First-principles data

r2SCAN-L gives BiSb5Se4S2Te3 (#1) (remark: doubtful: it includes the strain energy of another functional's geometry) a ΔE_mix vs. P-1 Bi6Se4S2Te3 and P-1 Sb6Se4S2Te3 of 1.099 meV atom⁻¹.